r2SCAN+rVV10 gives HfTiTe4 (Imma) (remark: doubtful: it includes the strain energy of another functional's geometry) an E_form of -0.87 eV atom⁻¹.